Calculated properties

cuprite cuprous oxide, Na atom occupying a Cu lattice site paired with a Na atom occupying a Cu lattice site, charge 0, atom: Na with 4 O at 2.19 to 2.44 Å, part of the defect by HSE06 ΔSCF on r2SCAN geometries (remark: such values missed their lab check, which had only other elements) => Na 1s core-level binding energy shift relative to substitutional Na on the Cu site in charge state 0 -0.34 eV
amorphous ternary oxide containing indium and zinc in a mole ratio of 1 to 2, In atom (neighbours O at 2.09, 2.13, 2.20, 2.25, 2.27 and 2.32 Å; nearest metal Zn at 2.95 Å), melt-quench model no. 5, without defects by LAK ΔSCF on r2SCAN geometries (remark: not checked against measurements; a learned potential made the glass) => In 3d XPS binding energy shift vs. the mean over In atoms in the defect-free film -0.19 eV
reaction Al(CH3)2Cl* → Al(CH3)Cl* + CH3* on Al/Sc-terminated Al3Sc(111) precovered with 2.5 Me-amd per nm², 2.03 nm² cell, Me-amd: N,N'-dimethylacetamidinate by rev-vdW-DF2 (remark: this method missed its lab check on clean surfaces' barriers; the layer rearranges into a higher form than its reference, and a lower one may exist) => activation barrier relative to the adsorbed reactant 0.71 eV, TS energy vs. gas-phase reactant -0.49 eV
pristine GaAs(110), N atom (in FN; bonded to F, and to As and Ga of the surface) of reacted NF3 (split into FN (on As and Ga) and 2 × F (on Ga)), adsorbed at an areal density of 0.74/nm² by HSE06 ΔSCF on r2SCAN+rVV10 geometries (remark: not checked against measurements; other products may be lower; less sure, as electrons probably drifted into a level that the hole pulls down) => N 1s CLS relative to N coordinated to 3 F in an isolated NF3 molecule -10.31 eV
a-Si3N4 with 4.3 F/nm² and 4.3 NH/nm², O atom (in O2; bonded to O) of reacted O3 (split into O (on N) and O2 (on Si)), adsorbed at an areal density of 0.86/nm² by r2SCAN+rVV10 (remark: one small patch, and a learned potential made the glass; the surface is metastable, as it has a lower form; other products may be lower) => d(O–O) 1.38 Å, height along the surface normal, measured from the adsorbate-free slab's topmost heavy atom 0.6 Å
bare rutile SnO2(110), ordered monolayer of the carboxylic acid C19H38O2 (R-COOH → RCOO* + H*, R = octadecyl, H* on a surface anion) by BEEF-vdW on rev-vdW-DF2 geometries (remark: not checked against measurements; sensitive to the slab's thickness; a small difference, which magnifies errors) => ΔE_rxn per additional molecule for a coverage change from 2.33 to 3.11 nm⁻² (exothermic if negative) -2.3 eV
4H-SiC in P63mc, Be on Si's site next to Cl on C's site, 4H polytype, charge 0, spin 1/2, on the hexagonal site of C and the quasi-cubic site of Si, about C1 symmetry, nucleus: Si with 3 C at 1.83 Å, 1 Cl at 2.50 Å and 3 Si at 2.63 to 2.65 Å, with the most spin by r2SCAN on HSE06 geometries (remark: the isotropic part lacks core polarization) => isotropic ²⁹Si hyperfine parameter A_iso -124 MHz, ²⁹Si anisotropic hyperfine parameter b (with A∥ = a + 2b) -44.7 MHz
Si4O5N2-covered Si(001), N atom (bonded to 3 Si at 1.71 to 1.73 Å; 3.4 Å from the defect's centre; 1.9 Å into the amorphous Si4O5N2 from the interface) at an N dangling bond (backed by two Si) with added F (charge 0; 5.0 Å into the amorphous Si4O5N2 from the interface) in a stack by PBEsol ΔSCF on HSE06 geometries (remark: atoms' shifts narrowly missed their lab check; one small model of the interface) => N 1s chemical shift from the average binding energy in the bulk-like region of the amorphous Si4O5N2 in the absence of the defect 0.05 eV, initial-state contribution to the N 1s core-level shift relative to the mean line position inside defect-free amorphous Si4O5N2 0.21 eV, N 1s final-state shift, referenced to the mean peak position in the interior of the pristine amorphous Si4O5N2 -0.16 eV
amorphous In-Ga-Zn oxide (In:Ga:Zn = 3:1:2), O atom (bonded to 3 In and 1 Ga; 2.78 Å from the defect) at an O vacancy holding two H (charge 0; as two H on metals; the missing O was bonded to 2 In, 1 Ga and 1 Zn; nearest metals In at 2.0 Å, In at 2.2 Å, Ga at 2.3 Å, Zn at 2.8 Å and Ga at 3.3 Å) by LAK on r2SCAN geometries (remark: such values missed their lab check; a learned potential made the glass; includes a lasting rearrangement of the glass) => ¹⁷O C_Q -2.76 MHz
α-cristobalite SiO2(101) terminated by 4.9 non-geminal single silanol groups per nm², reaction O-Ni(acac)* + H2O → O-Ni(OH)* + Hacac (co-reactant's ligand exchange; following O-H* + Ni(acac)2 → O-Ni(acac)* + Hacac; the grafted Ni is bonded to one O and one OH of the surface), 1.63 nm² supercell by transition-state theory on ωB97M-V//r2SCAN+rVV10 (remark: r2SCAN+rVV10 missed its lab check on barriers; the products lie above the transition state; the saddle may be that of another motion) => log10(rate/s⁻¹) per free site from the gas at 1 Torr, 100 °C -10.4, log10(rate/s⁻¹) per free site from the gas at 1 Torr, 200 °C -7.8, log10(rate/s⁻¹) per free site from the gas at 1 Torr, 300 °C -6.1, log10(rate/s⁻¹) per free site from the gas at 1 Torr, 400 °C -4.8, lg(k/s⁻¹), adsorbed state → TS, at 100 °C -10.3, lg(k/s⁻¹), adsorbed state → TS, at 200 °C -5.4
the gas-phase ligand exchange RuH3(O)F + SiH4 → RuH4(O) + SiH3F by ωB97M-V//ωB97X-D3(BJ) => quantum tunnelling correction factor at 100 °C from the Eckart model for the highest transition state 1, quantum tunnelling correction factor at 200 °C from the Eckart model for the highest transition state 1, quantum tunnelling correction factor at 300 °C from the Eckart model for the highest transition state 1, quantum tunnelling correction factor at 400 °C from the Eckart model for the highest transition state 1
tetragonal (P42/nmc) Hf0.5Zr0.5O2 with Ho on 18.8% of the cation sites and compensating vacancies on 4.69% of the O sites, stress-free, one quasi-random Hf13Zr13Ho6O61 cell by r2SCAN+rVV10 (remark: this method missed its lab check; the tetragonal cell is distorted, and is tetragonal only on average; nearer to cubic than to tetragonal) => one third of the trace of the static dielectric tensor at fixed strain 29.0, minimum principal static dielectric constant (clamped, constant strain) 26.1, intermediate principal low-frequency dielectric constant at constant strain, ionic plus electronic 26.7, largest principal static relative permittivity ε^S 34.4
HfO2 (orthorhombic, Pca21, polar) with 1.56% of the anions replaced by Se, Hf32O63Se periodic cell, no epitaxial constraint, relaxed lattice by DFT (LDA) (remark: not checked against measurements) => computed Eg (counting any defect levels) 3.09 eV
solid Ir(C10H16)(C5Me5) (C10H16 has SMILES CC1=C(C)C(C)C(C)=C1C), molecular crystal, space group Pbca, 8 formula units per primitive cell, hypothetical packing copied from the Rh analogue by rev-vdW-DF2 => density 1.678 g/cm3, shortest unit-cell edge 10.510 Å, second largest of the lattice parameters a, b and c 14.855 Å, largest lattice constant 23.506 Å
C interstitial near the nitrided SiO2/4H-SiC interface on the polar faces, 5.6 Å into the amorphous SiO2 from interface 2, the C face, (000-1), of 4H-SiC against nitrided SiO2, bonded to 2 O + 1 Si at charge +2, bonded to 1 O + 2 Si at charge -2, Fermi level at the VBM of 4H-SiC, against graphite by hybrid DFT (HSE06) (remark: one site in one model; not converged with the cell's size; not checked against measurements) => formation energy (q = +2) 2.24 eV
Ru in P63/mmc, Ta-O pair (Ta on Ru's site and interstitial O), 96-site supercell by DFT (r2SCAN) (remark: not checked against measurements; only an order of magnitude, with no vibrational entropy) => equilibrium log₁₀[c_pair/(c1 c2)] in dilute solution at 100 °C (c1 and c2 for unpaired atoms, all concentrations per host atom) 8.6, equilibrium log₁₀[c_pair/(c1 c2)] in dilute solution at 400 °C (c1 and c2 for unpaired atoms, all concentrations per host atom) 5.0
titanium diboride in P6/mmm, No. 191, Nb diffusing by the vacancy mechanism, substitutional on the Ti site, paired with V_Ti by RPBE on r2SCAN geometries (remark: the same calculation in r2SCAN missed its lab check; may not be converged with the cell's size) => extrinsic diffusion activation energy (fixed vacancy concentration) 6.81 eV
Cu at the [1-10] Σ19 (331) symmetric tilt GB in fcc Al, interstitial solute, areal density 5.75 nm⁻² by r2SCAN + Landauer transport (remark: this method missed its lab check on pure metals' clean boundaries; may not be converged) => solute-induced increase in specific grain boundary resistance 0.088 fΩ m², area-normalized resistance 0.461 fΩ m², mean reflection coefficient for electrons 38.7 %, Landauer conductance divided by cross-sectional area 0.8401 ×10¹⁵ S/m²
a Ge vacancy near the interface of SiO2 on Si0.5Ge0.5(001) strained to Si, 4.9 Å into the Si0.5Ge0.5 from interface 2, at a site bonded to 2 Ge + 2 Si by hybrid DFT (HSE06) (remark: one site in one model) => total spin magnetization in charge state 0 0.00 μ_B, smallest Si-Ge spacing across the vacancy for defect charge 0 2.86 Å
cleavage of SiH3N(CH3)2* into SiH2N(CH3)2* + H* on a Mo3Si(110) slab terminated by Si and pre-covered by 3.0 CO per nm², supercell area of 1.35 nm² by optB88-vdW//rev-vdW-DF2 (remark: the same calculation in rev-vdW-DF2 missed its lab check on clean surfaces' barriers) => activation barrier relative to the adsorbed reactant 0.13 eV, TS energy vs. gas-phase reactant -2.02 eV, ΔETS relative to the clean surface (gas-phase reference for both) -0.06 eV
ZnSnO3 with an amorphous structure, reaction Sn-O + H2 → Sn-H + H-O of one molecule with one Sn-O bond, molecule-free reference, representative r(Sn–O) = 2.09 Å, attacked Sn bonded to 6 O, leaving O to 2 Sn and 1 Zn at 98° and 108° to the bond by r2SCAN+rVV10 (remark: a learned potential made the glass) => Bader effective charge of the Sn being attacked 2.55 e, Bader charge q(O) of the leaving atom -1.29 e
tantalum grain-boundary diffusion along the CSL Σ5 (210)[001] symmetric tilt boundary in face-centred cubic copper by DFT (PBEsol) (remark: the same calculation in r2SCAN missed its lab check; may depend on the cell's width) => Q ∥ [001] (incl. any defect formation) 1.19 eV, activation energy in the easiest direction minus the bulk value -0.78 eV, Ea,gb(min) − Ea,bulk + ΔE_seg -1.35 eV
SiH2OCH3(ads) → CH3O(ads) + SiH2(ads) on HfSi(210) (Si termination, cell axes b < c < a) by RPBE//rev-vdW-DF2 (remark: not checked against measurements) => energy change of the surface reaction, each species adsorbed on its own -0.29 eV
rock salt AlN with P on 8.33% of the anion sites, Al48P4N44 periodic cell, no epitaxial constraint, relaxed lattice by HSE06 on r2SCAN+rVV10 geometries (remark: this method missed its lab check) => computed Eg (counting any defect levels) 2.77 eV